Computed values

compound	space group	system	functional	remark	result	experiment
Li7 Pb2	Cmmm	neutral Li-on-Pb antisite defect (next to 13 Li and 1 Pb), Pb-rich case, periodic cell with 36 atoms	PBE	-	formation enthalpy 1.58 eV	-
hcp elemental silver (0001) surface	-	d$_{slab}$ = 9.6 Å	PW91	-	calculated band gap 0.00 eV	bulk Ag (Fm-3m): band gap 0 eV (a metal, no gap)
ordered Sn$_{0.875}$Si$_{0.125}$	I$\bar{4}$2m	-	r2SCAN	-	density of states within about 0.4 eV of the Fermi energy 0.419 states/eV per atom	-
Al1 Ga1 O3 (0001) surface	R$\bar{3}$	d$_{slab}$ = 8.8 Å	PBEsol	-	E$_{vac}$ − E$_{VBM}$ 6.66 eV	-
Bi2 In1 S2 Sb1 Te4	-	Bi-site Zr (site 2 of 2) in a sheet, site fraction 1/4	PBEsol	doubtful: the moment doesn't fit the electron count, so bands are partly filled on this k-mesh	total magnetic moment per cell 0.773 μB; largest local magnetic moment (spin contribution) 0.135 μB	-
ordered W$_{0.5}$Mo$_{0.5}$SSe	P3m1	neutral W vacancy (next to 6 Se), 36 atoms/cell	optB88-vdW	-	total magnetic moment per cell 0.018 μB; largest local magnetic moment (spin contribution) 0.001 μB	-
rock-salt magnesia	-	neutral H at an interstitial site, 32 atoms/cell	revPBE+D3(BJ)	-	total magnetic moment per cell 1 μB; largest local magnetic moment (spin contribution) 0.682 μB	-
wurtzite cadmium telluride (11$\bar{2}$0) surface	P6$_{3}$mc	d$_{slab}$ = 4.7 Å	HSE06@PBE	-	electron affinity (EA) 3.17 eV	CdTe (zinc blende, F-43m): electron affinity 4.28 eV (300 K)
ordered Cd$_{0.4}$Zn$_{0.6}$S	R3m	-	PBEsol	-	calculated minimum direct band gap 1.348 eV	-
TiMoSi2	P21/m	(100) surface, 9.7 Å film	vdW-DF-cx	doubtful: it includes the strain energy of another functional's geometry	surface energy σ 1.98 J m-2	-
half-Heusler MnPtSb (110) surface	-	d$_{slab}$ = 6.6 Å	PBEsol	doubtful	density of states within about 0.2 eV of the Fermi energy 0.344 states/eV per atom; degree of spin polarisation around E$_{F}$ 36.36 %	-
ordered Si$_{0.5}$Sn$_{0.5}$	P3m1	Sn-site As (site 4 of 6), site fraction 1/18	revPBE	doubtful	density of states within about 0.4 eV of the Fermi energy 0.183 states/eV per atom	-
ordered Sn$_{0.5}$Ge$_{0.5}$O$_{2}$	P2/c	neutral O vacancy (next to 2 Ge and 1 Sn), pure-element reservoirs, 24-atom supercell	SevenNet-l3i5+D3(BJ) (machine-learned potential)	-	formation enthalpy 3.85 eV	-
rock-salt titanium mononitride (001) surface	-	d$_{slab}$ = 4.2 Å	LDA	-	E$_{vac}$ − E$_{F}$ 3.07 eV	TiN (Fm-3m): work function 3.74 eV
CrTaO$_{4}$ (chromium tantalate)	I4$_{1}$md	(110) surface plane, d$_{slab}$ = 4.6 Å	MACE-MPA-0 (machine-learned potential)	-	surface energy σ 1.20 J m-2	-
alpha-stannous oxide	P4/nmm	2D slab, 3-layer slab	rev-vdW-DF2	-	electron affinity (EA) 3.82 eV	SnO (P4/nmm): electron affinity 3.8 eV (printed film about 4 nm thick, UPS)
PbAl2SnO6	R3	-	rSCAN	doubtful: it includes the strain energy of another functional's geometry	enthalpy of formation -2.34 eV atom⁻¹	-
Cd3 S2 Te1	P3m1	neutral O at an interstitial site, -3% biaxial strain in the (0001) plane of the ordered structure, 24-atom supercell	LDA	-	greatest distance moved by any host atom 0.301 Å	-
hexagonal close-packed metallic lead (0001) surface	-	d$_{slab}$ = 5.8 Å	WC	-	surface energy σ 0.34 J m-2	Pb (fcc, Fm-3m): mean surface energy 0.6 J/m²
ordered GaTe$_{0.5}$Se$_{0.5}$	R3m	2D slab, 2-layer slab	PBE+D3	doubtful	electron affinity (EA) 4.56 eV	-
B4 N1 P3	P$\bar{4}$3m	-	GFN1-xTB (tight binding)	-	electron band mass 0.92 m₀	-
Ga6Te2SeS3	-	sheet	PBE	doubtful: the cell and its end members may not have kept one structure	mixing energy relative to isostructural Ga$_{2}$SeS and Ga$_{2}$TeS sheets -2.744 meV atom⁻¹	-
rock-salt tantalum monocarbide	Fm$\bar{3}$m	neutral C self-interstitial, 32 atoms/cell	PBEsol	-	greatest distance moved by any host atom 0.341 Å	-
2H-VTe2	P63/mmc	sheet, 1 layer	LDA	-	net magnetic moment μ 0.31 μB per atom	-